Calculated properties

| compound | system | functional | remark | est. post-escape outward K.E. of HfF3O (recoil energy 20.54 eV) [eV] |
|---|---|---|---|---|
| initially bare monoclinic HfO2(-111), then modified (O replaced by 2 F: 5.3 per nm²) | recoil ejection of HfF from the surface, kick along the outward normal to the group HfF as a whole, which has 3 Hf-O and 4 Hf-F bonds to the surface and whose Hf lies 1.86 Å below the highest atom, 1.31 nm² cell at 0 K | r²SCAN molecular dynamics | not checked against measurements; may be off, as the trajectory didn't conserve energy well | 1.65 |